[r²SCAN] hexagonal NbTcSi (#189): mean Bader basin volume (Nb) = 13.3 Å³, mean Bader basin volume (Tc) = 16.7 Å³, mean Bader basin volume (Si) = 14.2 Å³
[r²SCAN] tetragonal Sc₅Ni₂Ir (#140): mean Bader basin volume (Sc) = 12.3 Å³, mean Bader basin volume (Ni) = 23.4 Å³, mean Bader basin volume (Ir) = 39.5 Å³
[r²SCAN] Na3AgGe (Cmcm): mean Bader basin volume (Na) = 11.2 Å³, mean Bader basin volume (Ag) = 39.2 Å³, mean Bader basin volume (Ge) = 43.7 Å³
[r²SCAN] rhombohedral UN (#166): mean Bader basin volume (U) = 17.9 Å³, mean Bader basin volume (N) = 11.6 Å³
[r²SCAN] tetragonal BaCa₄Au₄ (#86): mean Bader basin volume (Ba) = 35.5 Å³, mean Bader basin volume (Ca) = 16.5 Å³, mean Bader basin volume (Au) = 45.7 Å³
[r²SCAN] orthorhombic MnRhP₂ (#26): mean Bader basin volume (Mn) = 9.6 Å³, mean Bader basin volume (Rh) = 14.2 Å³, mean Bader basin volume (P) = 14.9 Å³
[r²SCAN+rVV10] orthorhombic Ba₃SiO (#74): mean Bader basin volume (Ba) = 28.7 Å³, mean Bader basin volume (Si) = 49.6 Å³, mean Bader basin volume (O) = 16.0 Å³
[r²SCAN+U+rVV10] cubic Rb₂MnGeBr₆ (#225): mean Bader basin volume (Rb) = 30.6 Å³, mean Bader basin volume (Mn) = 11.9 Å³, mean Bader basin volume (Ge) = 16.5 Å³, mean Bader basin volume (Br) = 37.6 Å³